r2SCAN meta-GGA run on orthorhombic AlPt2 (#51), relaxed using the r2SCAN functional, b the shortest axis and a the longest finished: ballistic conductance per area (across the (001) plane) = 0.117 ×10¹⁵ S/m², ballistic conductance per area (across the (100) plane) = 0.146 ×10¹⁵ S/m², ballistic conductance per area (across the (010) plane) = 0.162 ×10¹⁵ S/m², ballistic conductance per area (across the (110) plane) = 0.165 ×10¹⁵ S/m², ballistic conductance per area (across the (101) plane) = 0.122 ×10¹⁵ S/m², ballistic conductance per area (across the (011) plane) = 0.155 ×10¹⁵ S/m²
r2SCAN + SOC run on La2Te5 (Cmcm), r2SCAN structure, axes a < c < b (remark: without dispersion, so weakly bound layers or chains may lie too far apart) finished: ballistic conductance per area (across the (001) plane) = 0.401 ×10¹⁵ S/m², ballistic conductance per area (across the (100) plane) = 0.401 ×10¹⁵ S/m², ballistic conductance per area (across the (010) plane) = 0.00211 ×10¹⁵ S/m², ballistic conductance per area (across the (110) plane) = 0.399 ×10¹⁵ S/m², ballistic conductance per area (across the (101) plane) = 0.335 ×10¹⁵ S/m², ballistic conductance per area (across the (011) plane) = 0.399 ×10¹⁵ S/m²
r2SCAN + SOC run on cubic LiMgPdSn (#216), cell and coordinates from the r²SCAN meta-GGA finished: ballistic conductance per area (across the (001) plane) = 0.604 ×10¹⁵ S/m², ballistic conductance per area (across the (110) plane) = 0.606 ×10¹⁵ S/m², ballistic conductance per area (across the (111) plane) = 0.635 ×10¹⁵ S/m²
LAK run on NaAlGe (P4/nmm), r2SCAN structure finished: ballistic conductance per area (across the (001) plane) = 0.0181 ×10¹⁵ S/m², ballistic conductance per area (across the (100) plane) = 0.0933 ×10¹⁵ S/m², ballistic conductance per area (across the (110) plane) = 0.103 ×10¹⁵ S/m², ballistic conductance per area (across the (101) plane) = 0.0836 ×10¹⁵ S/m², ballistic conductance per area (across the (111) plane) = 0.0965 ×10¹⁵ S/m²
DFT (PBEsol) run on cubic Al2NNb3 (#213), cell and coordinates from the r²SCAN meta-GGA finished: ballistic conductance per area (across the (001) plane) = 0.216 ×10¹⁵ S/m², ballistic conductance per area (across the (110) plane) = 0.214 ×10¹⁵ S/m², ballistic conductance per area (across the (111) plane) = 0.215 ×10¹⁵ S/m²
r2SCAN + SOC run on Li7Sn2 (Cmmm), r2SCAN structure, axes c < a < b finished: ballistic conductance per area (across the (001) plane) = 0.207 ×10¹⁵ S/m², ballistic conductance per area (across the (100) plane) = 0.140 ×10¹⁵ S/m², ballistic conductance per area (across the (010) plane) = 0.0737 ×10¹⁵ S/m², ballistic conductance per area (across the (110) plane) = 0.123 ×10¹⁵ S/m², ballistic conductance per area (across the (101) plane) = 0.203 ×10¹⁵ S/m², ballistic conductance per area (across the (011) plane) = 0.202 ×10¹⁵ S/m²
DFT (PBEsol) run on sudburyite (PdSb) (#194), cell and coordinates from the r²SCAN meta-GGA finished: ballistic conductance per area (across the (0001) plane) = 0.766 ×10¹⁵ S/m², ballistic conductance per area (across the (10-10) plane) = 0.737 ×10¹⁵ S/m², ballistic conductance per area (across the (11-20) plane) = 0.761 ×10¹⁵ S/m², ballistic conductance per area (across the (10-11) plane) = 0.737 ×10¹⁵ S/m²
r2SCAN meta-GGA run on Pt5TlSi (P4/mmm), r2SCAN structure finished: ballistic conductance per area (across the (001) plane) = 0.443 ×10¹⁵ S/m², ballistic conductance per area (across the (100) plane) = 0.552 ×10¹⁵ S/m², ballistic conductance per area (across the (110) plane) = 0.548 ×10¹⁵ S/m², ballistic conductance per area (across the (101) plane) = 0.540 ×10¹⁵ S/m², ballistic conductance per area (across the (111) plane) = 0.550 ×10¹⁵ S/m²
LAK run on orthorhombic Ga9Pt2Y3 (#71), r2SCAN-optimized geometry with lattice parameters a < b < c finished: ballistic conductance per area (across the (111) plane) = 0.411 ×10¹⁵ S/m²
r2SCAN + SOC run on orthorhombic AsLaNNi2 (#63), at the r2SCAN equilibrium geometry, lattice constants ordered a < c < b finished: ballistic conductance per area (across the (111) plane) = 0.525 ×10¹⁵ S/m²
r2SCAN + SOC run on MnP-type ZrTe (Pnma), r2SCAN structure, axes b < c < a finished: ballistic conductance per area (across the (001) plane) = 0.143 ×10¹⁵ S/m², ballistic conductance per area (across the (100) plane) = 0.176 ×10¹⁵ S/m², ballistic conductance per area (across the (010) plane) = 0.199 ×10¹⁵ S/m², ballistic conductance per area (across the (110) plane) = 0.199 ×10¹⁵ S/m², ballistic conductance per area (across the (101) plane) = 0.157 ×10¹⁵ S/m², ballistic conductance per area (across the (011) plane) = 0.189 ×10¹⁵ S/m²
r2SCAN meta-GGA run on orthorhombic GeIrY (#62), at the r2SCAN equilibrium geometry, lattice constants ordered b < a < c finished: ballistic conductance per area (across the (001) plane) = 0.228 ×10¹⁵ S/m², ballistic conductance per area (across the (100) plane) = 0.211 ×10¹⁵ S/m², ballistic conductance per area (across the (010) plane) = 0.284 ×10¹⁵ S/m², ballistic conductance per area (across the (110) plane) = 0.268 ×10¹⁵ S/m², ballistic conductance per area (across the (101) plane) = 0.228 ×10¹⁵ S/m², ballistic conductance per area (across the (011) plane) = 0.294 ×10¹⁵ S/m²
DFT (PBEsol) run on rhombohedral B13C2, cell and coordinates from the r²SCAN meta-GGA finished: ballistic conductance per area (across the (0001) plane) = 0.496 ×10¹⁵ S/m², ballistic conductance per area (across the (10-10) plane) = 0.345 ×10¹⁵ S/m², ballistic conductance per area (across the (11-20) plane) = 0.343 ×10¹⁵ S/m², ballistic conductance per area (across the (10-11) plane) = 0.360 ×10¹⁵ S/m²
DFT (PBEsol) run on tetragonal AsGaPd5 (#123), cell and coordinates from the r²SCAN meta-GGA finished: ballistic conductance per area (across the (001) plane) = 0.220 ×10¹⁵ S/m², ballistic conductance per area (across the (100) plane) = 0.177 ×10¹⁵ S/m², ballistic conductance per area (across the (110) plane) = 0.184 ×10¹⁵ S/m², ballistic conductance per area (across the (101) plane) = 0.187 ×10¹⁵ S/m², ballistic conductance per area (across the (111) plane) = 0.184 ×10¹⁵ S/m²
r2SCAN + SOC run on orthorhombic LaPdSn2 (#63), at the r2SCAN equilibrium geometry, lattice constants ordered a < c < b finished: ballistic conductance per area (across the (001) plane) = 0.449 ×10¹⁵ S/m², ballistic conductance per area (across the (100) plane) = 0.420 ×10¹⁵ S/m², ballistic conductance per area (across the (010) plane) = 0.268 ×10¹⁵ S/m², ballistic conductance per area (across the (110) plane) = 0.416 ×10¹⁵ S/m², ballistic conductance per area (across the (101) plane) = 0.423 ×10¹⁵ S/m², ballistic conductance per area (across the (011) plane) = 0.442 ×10¹⁵ S/m²
r2SCAN + SOC run on MoP2 (Cmc21), r2SCAN structure, axes a < c < b finished: ballistic conductance per area (across the (111) plane) = 0.166 ×10¹⁵ S/m²
r2SCAN + SOC run on TaOsTe4 (Pmn21), r2SCAN structure, axes a < b < c (remark: without dispersion, so weakly bound layers or chains may lie too far apart) finished: ballistic conductance per area (across the (111) plane) = 0.196 ×10¹⁵ S/m²
DFT (PBEsol) run on CrB-type BV (remark: not checked against measurements) finished: ballistic conductance per area (across the (001) plane) = 0.636 ×10¹⁵ S/m², ballistic conductance per area (across the (100) plane) = 0.500 ×10¹⁵ S/m², ballistic conductance per area (across the (010) plane) = 0.633 ×10¹⁵ S/m², ballistic conductance per area (across the (110) plane) = 0.519 ×10¹⁵ S/m², ballistic conductance per area (across the (101) plane) = 0.560 ×10¹⁵ S/m², ballistic conductance per area (across the (011) plane) = 0.637 ×10¹⁵ S/m²
DFT (PBEsol) run on tetragonal CaIrSi3 (#107), cell and coordinates from the r²SCAN meta-GGA finished: ballistic conductance per area (across the (001) plane) = 0.518 ×10¹⁵ S/m², ballistic conductance per area (across the (100) plane) = 0.439 ×10¹⁵ S/m², ballistic conductance per area (across the (110) plane) = 0.452 ×10¹⁵ S/m², ballistic conductance per area (across the (101) plane) = 0.469 ×10¹⁵ S/m², ballistic conductance per area (across the (111) plane) = 0.457 ×10¹⁵ S/m²
r2SCAN + SOC run on rhombohedral Ca2GePd3 (#166) (remark: not checked against measurements) finished: ballistic conductance per area (across the (0001) plane) = 0.453 ×10¹⁵ S/m², ballistic conductance per area (across the (10-10) plane) = 0.300 ×10¹⁵ S/m², ballistic conductance per area (across the (11-20) plane) = 0.303 ×10¹⁵ S/m², ballistic conductance per area (across the (10-11) plane) = 0.319 ×10¹⁵ S/m², ballistic conductance per area (mean over all planes) = 0.362 ×10¹⁵ S/m²
RPBE run on NiAs-type BiNi (#194) (remark: not checked against measurements) finished: ballistic conductance per area (across the (0001) plane) = 0.745 ×10¹⁵ S/m², ballistic conductance per area (across the (10-10) plane) = 0.870 ×10¹⁵ S/m², ballistic conductance per area (across the (11-20) plane) = 0.890 ×10¹⁵ S/m², ballistic conductance per area (across the (10-11) plane) = 0.823 ×10¹⁵ S/m², ballistic conductance per area (mean over all planes) = 0.822 ×10¹⁵ S/m²
r2SCAN meta-GGA run on hexagonal AuGeY (#186), cell and coordinates from the r²SCAN meta-GGA finished: ballistic conductance per area (across the (0001) plane) = 0.0345 ×10¹⁵ S/m², ballistic conductance per area (across the (10-10) plane) = 0.0633 ×10¹⁵ S/m², ballistic conductance per area (across the (11-20) plane) = 0.0636 ×10¹⁵ S/m², ballistic conductance per area (across the (10-11) plane) = 0.0587 ×10¹⁵ S/m²
DFT (PBEsol) run on orthorhombic CoNbSi (#62), at the r2SCAN equilibrium geometry, lattice constants ordered b < a < c finished: ballistic conductance per area (across the (111) plane) = 0.173 ×10¹⁵ S/m²
DFT (PBEsol) run on hexagonal BSi2Ti6 (#189), cell and coordinates from the r²SCAN meta-GGA finished: ballistic conductance per area (across the (0001) plane) = 0.711 ×10¹⁵ S/m², ballistic conductance per area (across the (10-10) plane) = 0.249 ×10¹⁵ S/m², ballistic conductance per area (across the (11-20) plane) = 0.259 ×10¹⁵ S/m², ballistic conductance per area (across the (10-11) plane) = 0.625 ×10¹⁵ S/m²
LAK run on LuAu2In (Fm-3m), r2SCAN structure finished: ballistic conductance per area (across the (001) plane) = 0.662 ×10¹⁵ S/m², ballistic conductance per area (across the (110) plane) = 0.671 ×10¹⁵ S/m², ballistic conductance per area (across the (111) plane) = 0.710 ×10¹⁵ S/m²
r2SCAN + SOC run on orthorhombic Ca2MgPd2 (#71) (remark: not checked against measurements) finished: ballistic conductance per area (across the (111) plane) = 0.552 ×10¹⁵ S/m², ballistic conductance per area (mean over all planes) = 0.523 ×10¹⁵ S/m²
LAK run on tetragonal SiTa2 (#140), cell and coordinates from the r²SCAN meta-GGA finished: ballistic conductance per area (across the (001) plane) = 0.522 ×10¹⁵ S/m², ballistic conductance per area (across the (100) plane) = 0.420 ×10¹⁵ S/m², ballistic conductance per area (across the (110) plane) = 0.429 ×10¹⁵ S/m², ballistic conductance per area (across the (101) plane) = 0.479 ×10¹⁵ S/m², ballistic conductance per area (across the (111) plane) = 0.482 ×10¹⁵ S/m²
TASK run on A15 Mo3Sn (#223) (remark: not checked against measurements) finished: ballistic conductance per area (across the (001) plane) = 0.776 ×10¹⁵ S/m², ballistic conductance per area (across the (110) plane) = 0.757 ×10¹⁵ S/m², ballistic conductance per area (across the (111) plane) = 0.757 ×10¹⁵ S/m², ballistic conductance per area (mean over all planes) = 0.764 ×10¹⁵ S/m²
HSE06 hybrid DFT run on CuAu3 (Pm-3m), r2SCAN structure finished: ballistic conductance per area (across the (001) plane) = 0.670 ×10¹⁵ S/m², ballistic conductance per area (across the (110) plane) = 0.712 ×10¹⁵ S/m², ballistic conductance per area (across the (111) plane) = 0.699 ×10¹⁵ S/m²
r2SCAN + SOC run on MgIn (P4/mmm) (remark: not checked against measurements) finished: ballistic conductance per area (across the (001) plane) = 0.838 ×10¹⁵ S/m², ballistic conductance per area (across the (100) plane) = 0.888 ×10¹⁵ S/m², ballistic conductance per area (across the (110) plane) = 0.973 ×10¹⁵ S/m², ballistic conductance per area (across the (101) plane) = 0.878 ×10¹⁵ S/m², ballistic conductance per area (across the (111) plane) = 0.963 ×10¹⁵ S/m², ballistic conductance per area (mean over all planes) = 0.914 ×10¹⁵ S/m²
r2SCAN meta-GGA run on YPdZn (Pnma), r2SCAN structure, axes b < a < c finished: ballistic conductance per area (across the (001) plane) = 0.288 ×10¹⁵ S/m², ballistic conductance per area (across the (100) plane) = 0.442 ×10¹⁵ S/m², ballistic conductance per area (across the (010) plane) = 0.594 ×10¹⁵ S/m², ballistic conductance per area (across the (110) plane) = 0.600 ×10¹⁵ S/m², ballistic conductance per area (across the (101) plane) = 0.383 ×10¹⁵ S/m², ballistic conductance per area (across the (011) plane) = 0.544 ×10¹⁵ S/m²
DFT (PBEsol) run on hexagonal Be2Hf (#191), cell and coordinates from the r²SCAN meta-GGA (remark: the lattice has imaginary phonons at 295 K in one or more functionals) finished: ballistic conductance per area (across the (0001) plane) = 0.939 ×10¹⁵ S/m², ballistic conductance per area (across the (10-10) plane) = 0.705 ×10¹⁵ S/m², ballistic conductance per area (across the (11-20) plane) = 0.718 ×10¹⁵ S/m², ballistic conductance per area (across the (10-11) plane) = 0.875 ×10¹⁵ S/m²